DFT results

Task: estimate the hybrid DFT (HSE06) result for C₅H₈N₄OS (No. 14).
Answer: calculated VBM–CBM gap 4.46 eV